crystal	system	method	remark	result
cubic TaN(100)/CaAgAs(10-10) stack	-	r2SCAN+rVV10	-	d_min (film–substrate) 2.67 angstrom; interface dipole barrier -0.67 eV
F-43m InP(110) on Pm-3m KTaO3(110)	-	r2SCAN+rVV10 with HSE06 band edges	-	valence band discontinuity ΔEv (positive if higher in InP) 3.37 eV; conduction band discontinuity ΔEc (positive if higher in InP) 1.32 eV
interfacial phosphorus impurity on silicon lattice sites, ZrSi2(010) on Si(001)	1.69×10¹⁴ per cm²	HSE06	the contact is strongly strained; an idealized interface; the same calculation in r2SCAN failed its lab check	segregation energy from bulk Si -0.71 eV; impurity segregation energy (interface minus bulk ZrSi2) 0.00 eV; impurity energy in bulk ZrSi2 relative to bulk silicon -0.71 eV
amorphous Dy0.8Al0.2O1.09N0.27 on InGaAs2	-	r2SCAN	a learned potential made the glass; this method failed its lab check	insulator density 7.362 g cm⁻³; optical permittivity of the dielectric 4.083
CuAu3(100)/K3Sb(10-11) stack	-	r2SCAN+rVV10	-	d_min (film–substrate) 2.64 angstrom; interface dipole barrier 3.58 eV
Bi2Al4O9(010)/GeSe(001) stack	-	r2SCAN+rVV10	-	W_sep 0.27 J/m^2; d_min (film–substrate) 2.05 angstrom; interface dipole barrier -1.25 eV
Pt(001) on Li2O(110) (antifluorite structure)	-	r2SCAN+rVV10	-	interfacial distance 2.10 angstrom
film of BaMg on HfSiO4	-	r2SCAN	a learned potential made the glass; this method failed a lab check: effective work function on HfO₂	EWF 3.620 eV